{"formula": "zinc-blende SiC", "case": "H-on-C substitution (HC), charge +1, H relaxed off the site, like an interstitial beside a vacancy, no free-carrier scattering", "xc": "PBEsol (partly with r²SCAN force constants) + T-matrix and Boltzmann transport", "remark": "the same calculation in r2SCAN missed its lab check on dopants that give free carriers; the defect's scattering is probably a little low; may not be converged in the phonon mesh; from a small supercell, whose images affect the defect strongly", "critical defect concentration for a 10% drop in κ_L at 300 K [per cm³]": 2.2e+18, "critical defect concentration for a 50% drop in κ_L at 300 K [per cm³]": 3.9e+19}